When a copper-on-iron substitution in ScFe4P2 (P42/mnm) (site fraction 1/16) is calculated with MACE-MPA-0 (machine-learned potential), the substitutional energy is 0.7 eV.
We ran r2SCAN on a phosphorus-on-nitrogen substitution in Zr5Al3N (P63/mcm) (site fraction 1/4) and found that its substitutional energy is 1.3 eV.
When a cadmium-on-tellurium substitution (site 3 of 3) in monoclinic As2Te3 (site fraction 1/18) is calculated with SevenNet-0 (machine-learned potential) (remark: doubtful: it includes the strain energy of another functional's geometry), the substitutional energy is 0.3 eV.
We ran LDA on a tin-on-gallium substitution in LaY2Ga6 (P-31m) (site fraction 1/18) (remark: doubtful: it includes the strain energy of another functional's geometry) and found that its substitutional energy is 0.3 eV.
We ran mBEEF on Si substituting for Mg in Mg2VO4 (Fd-3m) (1 in 8) (remark: doubtful: it includes the strain energy of another functional's geometry) and found that its substitutional energy is 0.8 eV.
We ran PBEsol on a bismuth-on-tellurium substitution in Cu3VSe2Te2 (Cmm2) (site fraction 1/8) and found that its substitutional energy is 1.6 eV.
We ran PBEsol on a tin-on-indium substitution in Mg2TiRh4In (P4/mmm) (site fraction 1/4) and found that its substitutional energy is -0.6 eV.
We ran HSE06 on a tin-on-antimony substitution (site 1 of 4) in Al7P2AsSb4 (R3m) (site fraction 1/16) (remark: doubtful: it includes the strain energy of another functional's geometry) and found that its substitutional energy is 1.3 eV.
We ran PBEsol on a platinum-on-titanium substitution in osbornite (TiN) (site fraction 1/27) and found that its substitutional energy is 8.0 eV.
When a vanadium-on-titanium substitution (site 2 of 2) in D024 TiPd3 (site fraction 1/12) is calculated with SevenNet-0 (machine-learned potential), the substitutional energy is 1.4 eV.
We ran r2SCAN on Ge substituting for P (site 1 of 2) in In2Al2NP3 (Pmm2) (1 in 12) and found that its substitutional energy is 2.1 eV.
We ran PBEsol on a potassium-on-barium substitution (site 1 of 3) in Ba5Sb4 (P21/c) (site fraction 1/20) and found that its substitutional energy is 1.3 eV.